First-principles data

| Compound | Space group | measured | Method | Result |
|---|---|---|---|---|
| Ag2Ba3O4Br | P4/mmm, no. 123 | - | r2SCAN+rVV10 | volumetric mass density 6.18 g/cm^3; cohesive energy 4.52 eV atom⁻¹; electronic DOS g(EF) 0.09 per eV per atom |
| SrMnCl4 | P2/c, no. 13 | - | r2SCAN+U | volumetric mass density 3.07 g/cm^3; energy above the lowest-energy combination of other phases 24 meV atom⁻¹ |
| V3O7 | P21/m, no. 11 | V3O7 (C2/c): density = 3.58 g/cm³ | r2SCAN+U | volumetric mass density 2.88 g/cm^3 |
| V3CAs | Cmcm | - | r2SCAN+rVV10 | volumetric mass density 6.70 g/cm^3; cohesive energy 5.74 eV atom⁻¹; electronic DOS g(EF) 0.65 per eV per atom |
| Co2CrF6 | P42/mnm, no. 136 | - | PBE+U | volumetric mass density 4.06 g/cm^3 |
| GeCl2 | P42/mnm, no. 136 | - | rev-vdW-DF2 | volumetric mass density 3.01 g/cm^3; energy above the lowest-energy combination of other phases 31 meV atom⁻¹ |
| KTiVO5 | P21/c, no. 14 | - | r2SCAN+rVV10 | volumetric mass density 3.39 g/cm^3; energy above the lowest-energy combination of other phases 41 meV atom⁻¹; cohesive energy 5.96 eV atom⁻¹ |
| CsICl2 | R-3m, no. 166 | density = 3.86 g/cm³ | r2SCAN+rVV10 | volumetric mass density 4.01 g/cm^3; energy above the lowest-energy combination of other phases -52 meV atom⁻¹; cohesive energy 2.60 eV atom⁻¹ |